First-principles data

reactant complex of the gas-phase oxidative addition Cu(hfac) + CH3CH2I → Cu(C2H5)(hfac)I, singlet; hfac: hexafluoroacetylacetonate | ωB97X-D3(BJ) | entropy relative to the separated reactants at 298 K and 1 bar -158.1 J/(mol K) | net charge of the first reactant fragment from Hirshfeld population analysis -0.21 e
pre-reaction complex of the gas-phase protolysis NbF5 + CH3SH → Nb(CH3S)F4 + HF, spin multiplicity 1 | ωB97X-D3(BJ) | entropy relative to the separated reactants at 298 K and 1 bar -149.4 J/(mol K) | net charge of the first reactant fragment from Hirshfeld population analysis -0.26 e
the product complex of the gas-phase ligand exchange InF3 + SiH2Cl2 → InHF2 + SiHCl2F, singlet | ωB97X-D3(BJ) | entropy relative to the separated reactants at 298 K and 1 bar -143.0 J/(mol K) | net charge of the first reactant fragment from Hirshfeld population analysis -0.15 e
an intermediate of the gas-phase ligand exchange Sc(Me-amd)3 + AlH3 → ScH(Me-amd)2 + AlH2(Me-amd), singlet, with both the old and the new bonds; Me-amd: N,N'-dimethylacetamidinate | ωB97X-D3(BJ) | entropy relative to the separated reactants at 298 K and 1 bar -173.4 J/(mol K) | length of the extra scandium-aluminum bond connecting the two reaction partners 2.98 angstrom | Mayer bond order of the additional Sc–Al bond between the two reactants 0.17 | net charge of the first reactant fragment from Hirshfeld population analysis 0.22 e
the product complex of the gas-phase ligand exchange RuH(O)F3 + BH3 → RuH2(O)F2 + BH2F, singlet | ωB97X-D3(BJ) (remark: a species has a lower, rearranged form) | entropy relative to the separated reactants at 298 K and 1 bar -143.3 J/(mol K)
the product complex of the gas-phase ligand exchange CrO2Cl2 + AlI3 → CrO2ClI + AlClI2, singlet | ωB97X-D3(BJ) | entropy relative to the separated reactants at 298 K and 1 bar -162.9 J/(mol K) | length of the extra oxygen-aluminum bond connecting the two reaction partners 1.91 angstrom | Mayer bond order of the additional O–Al bond between the two reactants 0.54 | net charge of the first reactant fragment from Hirshfeld population analysis -0.10 e
product complex of the gas-phase ligand exchange Rh(Me-amd)(CO)2 + SiH2Cl2 → RhCl(CO)2 + SiH2ClN(C(CH3)(NCH3))(CH3), singlet; Me-amd: N,N'-dimethylacetamidinate | ωB97X-D3(BJ) | entropy relative to the separated reactants at 298 K and 1 bar -178.9 J/(mol K) | length of the extra rhodium-silicon bond connecting the two reaction partners 3.02 angstrom | Mayer bond order of the additional Rh–Si bond between the two reactants 0.15 | net charge of the first reactant fragment from Hirshfeld population analysis 0.32 e
product complex of the gas-phase reaction Hf(CH3)2Cp2 + Si(OH)3(Si(OH)3) → Hf(Si(OH)3)(CH3)Cp2 + Si(OH)3(CH3), singlet; second reactant: a molecular model of an oxygen vacancy, which is an Si-Si bond; surface modeled: silica | ωB97X-D3(BJ) | entropy relative to the separated reactants at 298 K and 1 bar -198.7 J/(mol K) | net charge of the first reactant fragment from Hirshfeld population analysis 0.19 e